Computed values

Mo1 Ti5 (P-1, no. 2) was studied in r²SCAN, where its wavelength (dip in reflectance) equals 450 nm and its reflectance (dip in reflectance) equals 53 %.
Within r²SCAN, Hf1 Ni5 P2 (Immm, no. 71) is found to have a wavelength (dip in reflectance) of 430 nm and a reflectance (dip in reflectance) of 38 %.